* KGaSe2 in C2/c, #15: r²SCAN+rVV10 distance to the next valence band 0.00 eV
* TlInCr2O8·2H2O in C2/m, #12: DFT-r2SCAN distance to the next valence band 0.59 eV
* Li2AgRhBr6 in R3: DFT-r2SCAN distance to the next valence band 0.00 eV
* YRuH5 in Immm, #71: DFT-r2SCAN distance to the next valence band 0.36 eV
* LaZnAsO in R-3m, #166: DFT-r2SCAN distance to the next valence band 0.00 eV
* C6H16N2O10Te2V2 in P-1, #2: r²SCAN+rVV10 distance to the next valence band 0.27 eV
* CsPaWO6 in Imma: DFT-r2SCAN distance to the next valence band 0.04 eV
* K2LaCl5 in Pnma, #62: r²SCAN+rVV10 distance to the next valence band 0.00 eV
* Sr3WN4 in Pmn21, #31: DFT-r2SCAN distance to the next valence band 0.06 eV
* Si in Cmcm, #63: DFT-r2SCAN distance to the next valence band 0.00 eV
* Na2Cd(SO4)2 in C2/c, #15: DFT-r2SCAN distance to the next valence band 0.00 eV
* BaY2Se4 in Pnma: r²SCAN+rVV10 distance to the next valence band 0.03 eV
* C6H4BrCu2N5 in Cc, #9: r²SCAN+rVV10 distance to the next valence band 0.00 eV
* NaTlCa2Cl6 in R3, #146: r²SCAN+rVV10 distance to the next valence band 0.75 eV
* C4H9N in P21/c: r²SCAN+rVV10 distance to the next valence band 0.00 eV
* C14H18Cl2N2Pt in P21/c, #14: r²SCAN+rVV10 distance to the next valence band 0.00 eV